Calculated properties

## Cu₅Pt₂Co₂ in Imm2, #44
DFT-r2SCAN results
net magnetic moment: 0.5 μB/atom

## Al₅Fe₂Ti in I4/mmm, #139
HSE12s results
net magnetic moment: 0.6 μB/atom

## RhFeSrAs₂(100) slab in I4̄m2, #119, d_slab = 7.9 Å
DFT-r2SCAN results
net magnetic moment: 0.4 μB/atom

## GaNi₃Pt₄(100) slab in I4/mmm, #139, d_slab = 7.7 Å
HSE12s results
remark: doubtful: the cells may be in different spin or electronic states, so their differences needn't come from the stated change
net magnetic moment: 0.6 μB/atom

## VTeI in P21/m
r²SCAN+D3(BJ) results
net magnetic moment: 0.7 μB/atom

## Hf3VS2Se6 in Cm, sheet, 2 layers
r²SCAN+D3(BJ) results
net magnetic moment: 0.1 μB/atom

## FeCo3Ge in Cmcm, (001) surface, 5.9 Å film
DFT-HSE06 results
net magnetic moment: 1.7 μB/atom

## CuRb₂Cl₂Br₂(001) slab in Cmce, #64, d_slab = 3.6 Å
DFT-PBEsol results
net magnetic moment: 0.1 μB/atom

## Cu₃Ni₄Co in P3m1, #156
DFT-HSE06 results
net magnetic moment: 0.7 μB/atom

## NiPtF₂ in R3̄m, #166
r²SCAN+rVV10 results
net magnetic moment: 0.6 μB/atom

## Co₂RhIr(100) slab in I4̄m2, #119, d_slab = 7.2 Å
HSEsol results
net magnetic moment: 1.6 μB/atom

## NiCo₃(100) slab in Pmmn, #59, d_slab = 4.0 Å
HSE12s results
remark: doubtful: the cells may be in different spin or electronic states, so their differences needn't come from the stated change
net magnetic moment: 1.8 μB/atom